First-principles data

Q: What does PET-MAD-S 1.6 (machine-learned potential) give for Sc3In2GaN6 (space group P2/m)?
A: The transverse acoustic velocity vT in polycrystalline form is 4.202 km/s and the Debye temperature ΘD from the average sound velocity is 618.2 K.

Task: estimate the HSE06 result for a sheet of Cu2WP2Cl2.
Answer: calculated widest gap in the density of states around EF 1.582 eV and calculated energy gap between occupied and unoccupied states 1.582 eV

Q: What does HSE06 give for cubic Li₄Zn₄As₃P (space group P4̄3m, cubic)?
A: The calculated band-gap energy is 1.63 eV.

Task: estimate the PBEsol result for LaNi4Zn (space group P-6m2) (remark: doubtful).
Answer: near-Fermi-level density of states (DOS, window half-width ≈ 0.4 eV) 0.776 states/eV per atom

Task: estimate the HSE06@PBE result for an atomically thin sheet of Al₂TeSe.
Answer: ionisation energy 5.90 eV

Q: What does r2SCAN+D3(BJ) give for monoclinic Tl₃Al₂GaSe₅Te (space group Cm, monoclinic)?
A: The directional harmonic mean hole mass ⟨1/mh*⟩⁻¹ is 0.262 m_e and the enthalpy of mixing ΔH_mix from the Cm end members Tl₃Ga₃Se₅Te and Tl₃Al₃Se₅Te is -12.54 meV atom⁻¹.

Q: What does PBEsol give for a neutral missing Si atom (site 1 of 3) in tetragonal Ru₂Co₃Si₅ (space group P4/mmm, tetragonal) (40-atom cell)?
A: The average nearest-neighbor outward relaxation at the defect site is 0.005 Å and the greatest distance moved by any host atom is 0.128 Å.

Task: estimate the MEAM (force field) result for Pt2Mo-type VNi₂(100) surface (space group Immm, orthorhombic) (6.2 Å film).
Answer: E_surf 2.41 J/m²

Q: What does LDA give for rhombohedral InAlB₂P₄ (space group R3m, rhombohedral) (remark: doubtful: the average over energy may be far from the value at the Fermi level itself, and can even change the other way)?
A: The near-Fermi-level density of states (DOS, window half-width ≈ 0.4 eV) is 0.082 states/eV per atom.

Q: What does PET-OMAD-S (machine-learned potential) give for hexagonal TaS (space group P6̄m2, hexagonal)?
A: The enthalpy of formation is -0.86 eV per atom.

Q: What does vdW-DF give for orthorhombic Fe₂PtPd(110) surface (space group Pmmm, orthorhombic) (8.7 Å film) (remark: doubtful: it includes the strain energy of another functional's geometry)?
A: The E_surf is 1.62 J/m².

Q: What does PBE give for the (11-20) surface of Y2Ni2BiSb (space group R3m) (4.5 Å film)?
A: The E_vac − E_CBM is 3.15 eV.